Computed values

r2SCAN+D4 gives an atomically thin sheet of bismuth telluride iodide (BiTeI) (space group #186) (thickness 1 layer) a cleavage energy E_cl of 0.19 J m-2.